First-principles data

| crystal | space group | system | functional | result |
|---|---|---|---|---|
| tetragonal calcium silver fluoride (CaAgF4) | #140 | - | r2SCAN+SOC | density of states within about 0.4 eV of the Fermi level 0.443 states/eV per atom |
| WZ GaAs | - | -1.5% (11-20) biaxial strain | LDA | energy relative to the unstrained cell 5.053 meV/atom; mean in-plane stress, positive in tension -2.483 GPa |